compound & symmetry & functional & real part of the dielectric constant at a wavelength of 633 nm & Im(ε) at 633 nm \\
\hline
Am1 La1 O4 & #166 & DFT (r2SCAN) & 4.8 & 4.4 \\
Ca2MgCu2 & C2/c & DFT (r2SCAN) & -14 & 7.0 \\
Ca3 Pb2 Pd3 Tl1 & #38 & DFT (r2SCAN) & -7.7 & 18 \\
Pd2 Ru1 Ta1 & #123 & DFT (r2SCAN) & 2.7 & 44 \\